Simulation summary

Crystal  Space group  Case  Theory  Remark  Density of states within about 0.2 eV of the Fermi energy [states/eV per atom]
Bi₃InTe₄  I4/mmm  (100)-oriented surface, 12.8 Å thick layer  r2SCAN meta-GGA  doubtful  0.470